According to RPBE//r2SCAN+rVV10, the reaction H(g) + Br* → HBr(g) (abstraction by a radical) at a surface Si atom on Si(001)-(2×1)-Br surface (2.36 nm² surface cell) (remark: r2SCAN+rVV10 missed its lab check on barriers) has an activation energy with respect to the adsorbed reactant of 0.04 eV, a transition-state energy relative to the separated reactants of 0.11 eV, an energy barrier of the reverse surface reaction, from adsorbed products of 0.83 eV and an overall barrier height, largest energy difference between any state and a later, higher one, counting desorption of 0.11 eV.

At the ωB97M-V//r2SCAN+rVV10 level, the etch step (*O)3SiF + F(g) → (*O)2SiF2 + *O• (F• breaking the Si-O back bond, from the Si side) on α-cristobalite SiO2(101) with 4.9 F per nm² (1.63 nm² cell) (remark: r2SCAN+rVV10 missed its lab check on barriers; a barrierless path may exist; semilocal DFT tends to lower or remove radicals' barriers) shows a reaction barrier with respect to the adsorbed reactant of 0.17 eV, a transition-state energy relative to the separated reactants of 0.04 eV, a reverse activation barrier, Ea,rev of 0.86 eV and an overall activation energy, taken as the largest climb from any state to a later one of 0.17 eV.

At the rev-vdW-DF2//r2SCAN+rVV10 level, the reaction N-Hf(NH2)2(NMe2)* + NH3 → N-Hf(NH2)3* + HNMe2 (co-reactant's ligand exchange; following N-H* + Hf(NMe2)4 → N-Hf(NMe2)3* + HNMe2 and then N-Hf(NMe2)3* + NH3 → N-Hf(NH2)(NMe2)2* + HNMe2 and then N-Hf(NH2)(NMe2)2* + NH3 → N-Hf(NH2)2(NMe2)* + HNMe2; the grafted Hf is bonded to one N, one NH and one NH2 of the surface) on (0001) surface of β-Si3N4 covered by 6.0 NH2 and 6.0 NH per nm² (1.50 nm² surface cell) (remark: r2SCAN+rVV10 missed its lab check on barriers) shows an activation energy with respect to the adsorbed reactant of 0.83 eV, a transition-state energy relative to the separated reactants of 0.14 eV, an energy barrier of the reverse surface reaction, from adsorbed products of 0.53 eV and an overall barrier height, largest energy difference between any state and a later, higher one, counting desorption of 0.91 eV.

According to HSE06-D3(BJ)//r2SCAN+rVV10, the reaction Ge-H* + SiMe3(NMe2) → Ge-SiMe3* + HNMe2 (SiMe3(NMe2) = (dimethylamino)trimethylsilane) on Si0.5Ge0.5(100)-(2×1), with one H on each dimer atom (1.22 nm² cell) (remark: r2SCAN+rVV10 missed its lab check on barriers; one random arrangement of the alloy) has an energy barrier with respect to the adsorbed state of 0.84 eV and a transition-state energy relative to the separated reactants of 0.25 eV.